With DFT-r2SCAN, we obtain for a Cu_{Si} center in Ba2Ga3Si [Fmmm] (1 in 4) a DOS near E_F (about ±0.4 eV) of 0.500 states/eV per atom.

Calculations on Y3Al4Ge2 [P31m] with DFT-HSE06 yield a DOS near E_F (about ±0.4 eV) of 0.333 states/eV per atom.

With DFT (LDA), we obtain for a Ga_{In} center (11-fold site) in Pd2In3 [P-3m1] (1 in 27) a DOS near E_F (about ±0.4 eV) of 0.281 states/eV per atom.

With optB86b-vdW, we obtain for a neutral B_{i} center in Zr2MoB6 [P6/mmm] (27-atom cell) a DOS near E_F (about ±0.4 eV) of 0.331 states/eV per atom.